First-principles data

Ta2Si3C4Ge (R3m, rhombohedral), at 6 GPa by PET-OMat-S (machine-learned potential) (remark: without LO-TO splitting) => highest-frequency Γ mode without LO–TO splitting 901 cm^-1
Cd5SSeTe3 (R3m, rhombohedral) by PET-MAD-S 1.6 (machine-learned potential) (remark: without LO-TO splitting) => highest-frequency Γ mode without LO–TO splitting 264 cm^-1
Sc2OS (R-3m, rhombohedral) by DFT-PBEsol (remark: without LO-TO splitting) => highest-frequency Γ mode without LO–TO splitting 403 cm^-1
Pb3MgSe2Te2 (R3m), -1% biaxial strain in the (10-10) plane by DFT-PBEsol (remark: without LO-TO splitting) => highest-frequency Γ mode without LO–TO splitting 212 cm^-1
WCo3Al2 (P4/mmm, tetragonal), -0.75% biaxial strain in the (001) plane by DFT-PBEsol (remark: without LO-TO splitting) => highest-frequency Γ mode without LO–TO splitting 393 cm^-1
MgSc2Se2Te2 (P1), on the lattice of MgGa2Se2Te2 by DFT-r2SCAN (remark: without LO-TO splitting) => highest-frequency Γ mode without LO–TO splitting 315 cm^-1
ZnAlBO4 (I-4, tetragonal), -0.8% biaxial strain in the (001) plane by r²SCAN+D4 (remark: without LO-TO splitting) => highest-frequency Γ mode without LO–TO splitting 943 cm^-1
LaYPt2 (Amm2, orthorhombic) by DFT-HSE06 (remark: without LO-TO splitting) => highest-frequency Γ mode without LO–TO splitting 152 cm^-1
titanium nitride, +1% biaxial strain in the (111) plane by GFN1-xTB (tight binding) (remark: without LO-TO splitting) => highest-frequency Γ mode without LO–TO splitting 277 cm^-1
TiNiCuAl (F-43m), at 4 GPa by DFT-HSE06 (remark: without LO-TO splitting) => highest-frequency Γ mode without LO–TO splitting 323 cm^-1
Ba2ZnO2Br2 (C2/m, monoclinic), on the lattice of Sr2ZnO2Br2 by r²SCAN+D3(BJ)-ATM (remark: without LO-TO splitting) => highest-frequency Γ mode without LO–TO splitting 733 cm^-1
Al2STe2 (Imm2, orthorhombic) by DFT-PBEsol (remark: without LO-TO splitting) => highest-frequency Γ mode without LO–TO splitting 460 cm^-1
Pt2Te (P63/mmc, hexagonal), +4.5% uniaxial strain along [1-100], other dimensions held by DFT-r2SCAN (remark: without LO-TO splitting) => highest-frequency Γ mode without LO–TO splitting 147 cm^-1
AgCuHgSnS4 (I-4, tetragonal), +1% biaxial strain in the (100) plane by DFT-r2SCAN (remark: without LO-TO splitting) => highest-frequency Γ mode without LO–TO splitting 332 cm^-1
BaZrSi2O7 (C2, monoclinic) by rigid-ion Morse (force field) (remark: without LO-TO splitting) => highest-frequency Γ mode without LO–TO splitting 953 cm^-1
Cs2NaInCl4 (P2/m) by DFT-r2SCAN (remark: without LO-TO splitting) => highest-frequency Γ mode without LO–TO splitting 161 cm^-1
TiNb5C3 (R3, rhombohedral) by SevenNet-0 (machine-learned potential) (remark: without LO-TO splitting) => highest-frequency Γ mode without LO–TO splitting 598 cm^-1
zirconium diselenide (I-42d, tetragonal) by DFT-r2SCAN (remark: without LO-TO splitting) => highest-frequency Γ mode without LO–TO splitting 268 cm^-1
lanthanum disulfide (C2/m, monoclinic), on the lattice of LaSe2 by DFT-PBEsol (remark: without LO-TO splitting) => highest-frequency Γ mode without LO–TO splitting 399 cm^-1
lanthanum indate (P21/m, monoclinic) by DFT-PBEsol (remark: without LO-TO splitting) => highest-frequency Γ mode without LO–TO splitting 611 cm^-1
CaYAgS3 (C2/m, monoclinic) by DFT-PBEsol (remark: without LO-TO splitting) => highest-frequency Γ mode without LO–TO splitting 321 cm^-1
Au3CuAg2 (C2/m, monoclinic), -1.5% uniaxial strain along [010] by PET-MAD-S 1.6 (machine-learned potential) (remark: without LO-TO splitting) => highest-frequency Γ mode without LO–TO splitting 166 cm^-1
MgCu2In2S5 (Cm), +3% biaxial strain in the (010) plane by PET-OMAD-S+D3(BJ) (machine-learned potential) (remark: without LO-TO splitting) => highest-frequency Γ mode without LO–TO splitting 373 cm^-1
Ca4AsP11 (P1), -1% biaxial strain in the (100) plane by DFT-r2SCAN (remark: without LO-TO splitting) => highest-frequency Γ mode without LO–TO splitting 476 cm^-1